Simulation summary

rev-vdW-DF2//r2SCAN+rVV10 gives H2O2 adsorbed on the clean GaN(10-10) surface (non-dissociative adsorption, θ = 1.01 nm⁻²) (remark: not checked against measurements; at best metastable, as a reacted form is lower in r2SCAN+rVV10) an adsorption energy (negative if bound) of -1.26 eV.